Crystal	Symmetry	System	Functional	Remark	Defect formation enthalpy with the Fermi energy at midgap [eV]
AuAsOS	P21	O on S's site, site 2a at 0.22 0.2 0.81, in the growth that favours it most	r2SCAN with HSE06 band edges	-	1.11
Al2 Ga1 P3	Cc	V<sub>Ga</sub> center, under the most favorable growth conditions for the defect	r2SCAN with HSE06 band edges	further charges may be stable	3.60